Pb4TaNbO9 (P3c1)
functional: TPSS
remark: doubtful: it includes the strain energy of another functional's geometry
E_form: -1.9 eV per atom

MgBePbGeAs4 (C2)
functional: DFT-HSE06
E_form: -0.2 eV per atom

intermetallic AuPd2CuSn2 (P3m1)
functional: rMS-RPBEl
E_form: -0.3 eV per atom

intermetallic Ba2LiAg3Sn4 (P-4m2)
functional: PET-OMat-S (machine-learned potential)
E_form: -0.4 eV per atom

V2Re2STe7 (P3m1)
functional: r²SCAN+rVV10
E_form: -0.2 eV per atom

intermetallic Y2Al3 (Cmcm)
functional: DFT-r2SCAN
E_form: -0.5 eV per atom

CdSnO2Br2 (P4mm)
functional: rev-vdW-DF2
E_form: -1.1 eV per atom

ZrS5 (zirconium sulfide) (Cmcm)
functional: DFT (LDA)
remark: doubtful: it includes the strain energy of another functional's geometry
E_form: -0.9 eV per atom

SnBi2Se2Te2 (Imm2)
functional: PET-MAD-S 1.6 (machine-learned potential)
E_form: -0.2 eV per atom

NaInP (sodium indium phosphide) (P-1)
functional: DFT (LDA)
E_form: -0.3 eV per atom

Cs2TiI6 (Fm-3m)
functional: r²SCAN+D3(BJ)-ATM
E_form: -1.6 eV per atom

intermetallic AuNiCo6In4 (P3m1)
functional: DFT-r2SCAN
E_form: 0.1 eV per atom

MgCo2O3 (magnesium cobalt oxide) (Cmmm)
functional: DFT-HSE06
remark: doubtful: it includes the strain energy of another functional's geometry
E_form: -1.4 eV per atom

tetrataenite (NiFe)
functional: SevenNet-l3i5 (machine-learned potential)
E_form: -0.1 eV per atom

Na2CdSiSeS3 (Cmm2)
functional: DFT-r2SCAN
E_form: -1.0 eV per atom

ordered GaTe0.5S0.5 (P-6m2), P3m1 chemical order, 0% hetero-pairs
functional: DFT-r2SCAN
remark: doubtful: it includes the strain energy of another functional's geometry
E_form: -0.5 eV per atom

LaGdGeN2O2 (P3m1)
functional: MACE-MPA-0 (machine-learned potential)
E_form: -1.8 eV per atom

Nb6FeSb2 (niobium iron antimonide) (P-62m)
functional: r²SCAN+rVV10
E_form: -0.2 eV per atom

molybdenum tetraboride (MoB4) (Immm)
functional: DFT-r2SCAN
E_form: -0.2 eV per atom

MoSnPtS6 (molybdenum tin platinum sulfide) (P3m1)
functional: rev-vdW-DF2
E_form: -0.5 eV per atom

intermetallic SrAg5 (F-43m)
functional: DFT-HSE06
E_form: -0.1 eV per atom

intermetallic Mg2Y3Sn (P-3m1)
functional: DFT-HSE06
E_form: -0.4 eV per atom

intermetallic MgAuBi (P63/mmc)
functional: DFT-HSE06
E_form: -0.1 eV per atom

Al3SiCP2N (P1)
functional: MACE-MPA-0 (machine-learned potential)
E_form: -0.5 eV per atom